We ran RPBE-D3//r2SCAN+rVV10 on F2 on the clean bixbyite In2O3(111) surface (coverage 0.56 per nm², reacted: split into 2 × F (on In), 1 F-F bond opened) (remark: not checked against measurements; other products may be lower) and found that its energy of reactive adsorption from the gas phase, negative for exothermic adsorption is -3.38 eV. We ran r²SCAN on a Ga atom (bonded to 4 O; 3.70 Å from the defect) at interstitial H (charge -1; as H on metal; nearest metals In at 1.8 Å, In at 2.7 Å, Zn at 2.8 Å, Zn at 2.9 Å and Zn at 3.5 Å) in amorphous mixed oxide of indium, gallium and zinc in the atomic proportions 2:1:1 (remark: not checked against measurements; a learned potential made the glass; usually not the lowest form at this charge; without the cell's charged background, about 0.2 eV higher per unit of positive charge; with the core hole its sign may differ) and found that its initial-state Ga 1s core-level binding energy shift relative to the Ga average in the defect-free film is -0.17 eV and its Ga 1s binding energy shift in the initial-state approximation, relative to the same atom without the defect is -0.01 eV. We ran G0W0@ωB97X-D3(BJ)//ωB97X-D3(BJ) on gaseous SiH(NH2)2 (name: diamidohydridosilicon) (remark: not checked against measurements) and found that its electron binding energy of occupied level 1, numbered downward from the highest with degenerate levels taken together is 7.5 eV, its electron binding energy of occupied level 2, numbered downward from the highest with degenerate levels taken together is 9.9 eV, its electron binding energy of occupied level 3, numbered downward from the highest with degenerate levels taken together is 10.2 eV, its electron binding energy of occupied level 4, numbered downward from the highest with degenerate levels taken together is 10.6 eV, its electron binding energy of occupied level 5, numbered downward from the highest with degenerate levels taken together is 11.2 eV and its electron binding energy of occupied level 6, numbered downward from the highest with degenerate levels taken together is 12.8 eV. We ran PBEsol ΔSCF on r2SCAN+rVV10 geometries on a C atom (bonded to H, 2 C and Ru; one of 9 alike) of intact adsorbed RuCp2 on clean Ge(100)-p(2×2) with buckled dimers (θ = 0.78 nm⁻²) (remark: not checked against measurements; partly dissociated, with a bond stretched by over 18%) and found that its core-level C 1s binding-energy shift (relative to C bonded to H, 2 C and Ru in gaseous RuCp2) is -0.49 eV. We ran ωB97M-V/SMD//B3LYP-D4 on Si–O bond cleavage in Si(OH)2F-OSi(OH)3 (a cluster model of SiO2) by HF in aqueous solution (extra explicit waters: 6, etchant: 1 M, mechanism: associative) (remark: this method missed its lab check) and found that its electronic part (gas phase) of the Gibbs activation barrier at 25 °C is -37.4 kJ/mol, its implicit-solvent correction to the activation free energy at 25 °C is -12.0 kJ/mol, its ΔZPE‡ at 25 °C is 17.4 kJ/mol, its thermal enthalpy term ΔH‡_therm of the Gibbs energy of activation at 25 °C is -6.6 kJ/mol and its entropic contribution (−TΔS‡) to the Gibbs free energy of activation at 25 °C is 69.5 kJ/mol. We ran rev-vdW-DF2//r2SCAN+rVV10 on the reaction OH(surface) + HCl(g) → Cl(surface) + H2O(g) on OH/H2O-terminated GaN(0001) (3:1, one ligand on every top Ga) after OH-to-Cl exchange at 8.6 sites/nm² (1.05 nm² slab cell) (remark: not checked against measurements; a rebuilt layer, which a real surface needn't reach; the polar slab has an unscreened field; the starting surface has a lower form) and found that its integral reaction energy at this coverage, averaged from zero coverage is -0.28 eV. We ran r2SCAN+rVV10 on the reaction B-N-H* + AlMe3 → B-N-AlMe2* + CH4 (next cycle's ligand exchange; following N-H* + BCl3 → N-BCl2* + HCl and then N-BCl2* + NH3 → N-BCl(NH2)* + HCl and then N-BCl(NH2)* + NH3 → N-B(NH2)2* + HCl; the grafted B is bonded to one NH of the surface) on β-Si3N4(0001) (NH2: 6.0/nm², NH: 6.0/nm²) (A_cell = 1.50 nm²) and found that its TS bond length of the new H-C bond is 1.44 angstrom, its TS bond length of the new Al-N bond is 1.91 angstrom, its TS bond length of the scissile N-H bond is 1.33 angstrom, its TS bond length of the scissile Al-C bond is 2.17 angstrom and its transition-state ν_imag (lower bound) is 1342 cm⁻¹. When the B(Al)–S(N) center in wurtzite aluminium nitride [P6_3mc] (charge state +1) is calculated with r²SCAN (remark: such values missed their lab check), the nitrogen 1s initial-state core-level shift (CLS) in binding energy with respect to the pristine crystal, for the one atom with the lower value among 2 inequivalent types 2.1 Å from the center of the defect is 0.94 eV, the initial-state N 1s core-level binding energy shift relative to the pristine crystal, averaged over 2 atoms at 2.1 Å from the defect center (higher value of 2 inequivalent site types at that distance) is 1.02 eV and the initial-state N 1s core-level binding energy shift relative to the pristine crystal for an atom 3.0 Å from the defect center is 0.31 eV. We ran r2SCAN-D4/SMD//B3LYP-D4 on the reaction Si(OH)3-SiF3 + H2O (Si-Si cleavage, aqueous, Si cluster model) (+3 explicit H2O, pure H2O, associative, not the lowest path found) (remark: this method missed its lab check) and found that its ΔG‡ at 25 °C (maximum rise in G from the reactants or any prior minimum) is 60.0 kJ/mol. We ran HSE06 at r2SCAN's lattice on the S(Si)–Se(Si) center in diamond cubic elemental silicon [Fd-3m] (charge +1, C3v symmetry, atom: the defect's S, with 3 Si as neighbours) and found that its highest local vibrational mode (LVM) frequency with only this atom allowed to move (64-site supercell, single-k-point sampling) is 305 cm⁻¹. When a Zn atom (with a share of the trapped electrons; neighbours O at 1.98, 2.01 and 2.04 Å; nearest metal In at 2.56 Å; 1.89 Å from the defect) at an O vacancy holding one H (charge -1; as H on metal; the missing O was bonded to 2 In and 2 Zn; nearest metals Zn at 1.9 Å, In at 1.9 Å, Zn at 2.4 Å, In at 2.6 Å and Zn at 3.0 Å) in amorphous In-Zn oxide (In:Zn = 1:2) is calculated with r²SCAN (remark: such values missed their lab check; a learned potential made the glass; it may ionize in a larger cell; metals trap two of the electrons, and in HSE06 such forms are almost never as stable as charge +1), the ⁶⁷Zn quadrupole coupling constant (C_Q) is 13.6 MHz and the quadrupolar asymmetry is 0.43. We ran DD-PBE0 on HSE06 geometries on the C(Si)–N(C) center in 3C-carborundum (3C polytype, charge 0, spin 1/2, about C3v symmetry, nucleus: Si with 4 C at 1.87 to 1.94 Å, 3.05 Å from the atom with the most spin, mean of 6 alike) (remark: the isotropic part lacks core polarization) and found that its ²⁹Si a_iso is -10.8 MHz and its ²⁹Si anisotropic hyperfine parameter b (with A∥ = a + 2b) is -1.95 MHz.